DFT results

HSE12s predicts that Zr2Sn (space group Pnma) has a density of states N(E) averaged over approximately E_F ± 0.4 eV of 0.690 states/eV per atom.

r²SCAN predicts that Mg3Pt2Rh (space group P-3m1) has a density of states N(E) averaged over approximately E_F ± 0.4 eV of 0.230 states/eV per atom.

HLE16 predicts that AsCuO2 (space group C2) has an average electron effective mass of 1.68 m_0.

r²SCAN predicts that a (010)-oriented surface of PdV5 (space group C2/m) (film thickness 9.1 Å) has a WF of 3.73 eV.

PET-OMat-S (machine-learned potential) predicts that IrNi3Zr2 (space group R-3m) has a Debye temperature from elastic constants of 368.1 K.

r²SCAN predicts that neutral antisite magnesium on the cobalt sublattice in CoMgRhSi (space group F-43m) (supercell size: 32 atoms) has an average displacement of first-nearest-neighbor atoms away from the defect site of 0.084 Å and a maximum change in position of a host atom of 0.094 Å.

HSE06 gives a (101)-oriented surface of CoNiPt4 (space group P4/mmm) (film thickness 10.5 Å) a density of states N(E) averaged over approximately E_F ± 0.2 eV of 0.338 states/eV per atom, a near-E_F spin polarization of -5.46 % and a largest on-site spin moment of 2.461 Bohr magnetons.

r2SCAN+rVV10 gives manganese at the titanium position (site 2 of 2) in D024 Pd3Ti (space group P63/mmc) (on 1 of 12 sublattice sites) a density of states N(E) averaged over approximately E_F ± 0.4 eV of 0.249 states/eV per atom, a near-E_F spin polarization of 4.36 %, a total magnetic moment per cell of 4.981 Bohr magnetons and a largest on-site spin moment of 4.400 Bohr magnetons.

PBEsol gives tellurium at the scandium position in delafossite CuO2Sc (space group R-3m) (on 1 of 7 sublattice sites) a total magnetic moment per cell of 0.999 Bohr magnetons and a largest on-site spin moment of 0.305 Bohr magnetons.

vdW-DF3-opt2 predicts that AuSb2Sn (space group Cmmm) (remark: doubtful: it includes the strain energy of another functional's geometry) has an enthalpy of formation of -0.02 eV/atom.

r²SCAN gives As2Cs2P (space group Fmmm) a harmonic average of the effective mass of holes over crystal directions of 0.675 m_0.

r2SCAN+rVV10 predicts that a (111)-oriented surface of BMn2Rh6 (space group Fm-3m) (film thickness 17.9 Å) has a WF of 4.82 eV.

r²SCAN gives a neutral zinc vacancy (12-fold site) in AlAu2Zn2 (space group P2/c) (vs. pure elements, 30 atoms/cell) (remark: doubtful) a formation enthalpy of 0.82 eV.

r²SCAN gives a (001)-oriented surface of Cl4Pa (space group I41/amd) (film thickness 5.6 Å) (remark: doubtful) a WF of 4.92 eV.

rev-vdW-DF2 predicts that Ir2PtTi3 (space group P4/mmm) (remark: doubtful: it includes the strain energy of another functional's geometry) has an enthalpy of formation of -0.88 eV/atom.

PBEsol gives neutral antisite manganese on the palladium sublattice (site 1 of 4) in MnNi2Pd9 (space group P4/mmm) (supercell size: 48 atoms) a density of states N(E) averaged over approximately E_F ± 0.4 eV of 1.310 states/eV per atom, a near-E_F spin polarization of -24.44 %, a total magnetic moment per cell of 34.74 Bohr magnetons and a largest on-site spin moment of 3.843 Bohr magnetons.

optB88-vdW predicts that the (010) surface of RbNbS3 (space group Cmc21) (18.2 Å film) (remark: doubtful) has a WF of 4.43 eV.

TM gives niobium at the tantalum position (12-fold site) in B4Ta3 (space group Immm) (on 1 of 15 sublattice sites) (remark: doubtful: it includes the strain energy of another functional's geometry) a substitutional energy of -0.17 eV.

r2SCAN+D3(BJ) predicts that a neutral Ti-on-Hf antisite (next to 3 S and 3 Se) in Hf2Ti2SSe7 (space group P3m1) (36-atom cell) has an average displacement of first-nearest-neighbor atoms away from the defect site of -0.075 Å and a maximum change in position of a host atom of 0.088 Å.

PET-OMat-S (machine-learned potential) gives a (10-10)-oriented surface of GeSSc2 (space group R-3m) (film thickness 4.3 Å) a surface energy of 1.03 J/m^2.

r²SCAN predicts that NiSi (space group C2/m) has a density of states N(E) averaged over approximately E_F ± 0.2 eV of 0.291 states/eV per atom and an average Fermi velocity of 6.929 10⁵ m/s.

PBEsol predicts that a (10-11)-oriented surface of Rh6Ta7 (space group R-3m) (film thickness 13.3 Å) has a surface energy of 2.93 J/m^2.

r2SCAN+D4 predicts that carbon at the nitrogen position (next to 2 Ga and 2 In) in Ga3InN4 (space group Pmm2) (on 1 of 16 sublattice sites) has a substitutional energy of 3.29 eV.

PET-MAD-S 1.6 (machine-learned potential) gives a (10-10)-oriented surface of AlIrTa (space group P-62m) (film thickness 6.4 Å) a surface energy of 2.58 J/m^2.